Within hybrid DFT (HSE06), N_O defect near the interface between amorphous HfO2 and the amorphous InGaZn4O7 beneath it (z = 0.2 Å into a-InGaZn4O7 (z = 0 at interface 2), bonding neighbors: 2 Hf, 1 Zn) (remark: one site in one model; includes a wider rearrangement of the stack; not converged with the cell's size; this method missed its lab check) is found to have a thermodynamic transition level ε(+5/+4) relative to the valence band maximum of amorphous InGaZn4O7 of 1.01 eV, a depth of the (+5/+4) defect level below the conduction band edge of amorphous InGaZn4O7 of 1.46 eV, a thermodynamic transition level ε(+5/+4) relative to the valence band maximum of amorphous HfO2 of 1.03 eV and a depth of the (+5/+4) defect level below the conduction band edge of amorphous HfO2 of 4.52 eV.
defect complex of N_O and H near the interface of amorphous Al2O3 on amorphous InGaZn4O7 (at a depth of 0.3 Å in amorphous Al2O3 from interface 1) was studied in TASK (remark: one site in one model; one charge is only metastable; the glass itself may hold the carrier; includes a wider rearrangement of the stack; an unsure charge correction; the same calculation in HSE06 missed its lab check), where its thermodynamic transition level ε(+6/+5) relative to the valence band maximum of amorphous InGaZn4O7 equals -0.22 eV, its thermodynamic transition level ε(+6/+3) relative to the valence band maximum of amorphous InGaZn4O7 equals -0.39 eV, its thermodynamic transition level ε(+5/+4) relative to the valence band maximum of amorphous InGaZn4O7 equals -0.61 eV and its thermodynamic transition level ε(+4/+3) relative to the valence band maximum of amorphous InGaZn4O7 equals -0.35 eV.